Calculated properties

With r²SCAN+D4, we obtain for (PCl₄)(Cl₂)(Br₃) (No. 1) a formation energy of -0.5 eV/atom.